Computed values

Formula  Space group  System  Theory  Remark  Result
Ge₂Sb₂Te₅  No. 8  (010) face, thickness t = 12.0 Å  r²SCAN+rVV10  doubtful: it includes the strain energy of another functional's geometry  surface energy σ 0.27 J/m²
AlRu  No. 123  gold atom occupying a ruthenium lattice site (AuRu), biaxial ε∥ = +3% on (001), doping level 1/16  DFT-LDA  -  D(E) averaged from about 0.4 eV below to about 0.4 eV above EF 0.668 states/eV per atom
MoVTi₂N₂  No. 44  (100) face, thickness t = 4.0 Å  DFT-LDA  -  electron work function 3.82 eV
L12 PtFe₃  -  (111) face, thickness t = 4.2 Å  MEAM (force field)  -  surface energy σ 2.31 J/m²
Sn  No. 194  (0001) face, 22.6 Å layer with hydrogen surface passivation  DFT (PBE)  -  electron work function 4.65 eV
ScVAlAs  Pmn21  -  MACE-MPA-0 (machine-learned potential)  -  mean atomic volume 16.7 A^3/atom
SnGeSi8C10  P1  -  WC  doubtful: it includes the strain energy of another functional's geometry  formation energy referenced to the Cm phases of SnSi₄C₅ and GeSi₄C₅ 4.186 meV per atom
CrAgSe₂  No. 160  (112̄0) face, thickness t = 7.5 Å  SevenNet-l3i5 (machine-learned potential)  -  surface energy σ 0.41 J/m²
Al4PBi2Sb  P3m1  -  DFT (r2SCAN)  -  D(E) averaged from about 0.4 eV below to about 0.4 eV above EF 0.038 states/eV per atom
AlInO₃  No. 161  -  PBE+D3  doubtful  directional harmonic mean hole mass ⟨1/mh*⟩⁻¹ 2.714 m0
NbTaSc₂O₈  No. 71  (001) face, thickness t = 6.8 Å  DFT (PBEsol)  -  surface energy σ 0.41 J/m²
AlFeCo₂  No. 123  (110) face, thickness t = 8.1 Å  EAM (force field)  -  surface energy σ 1.66 J/m²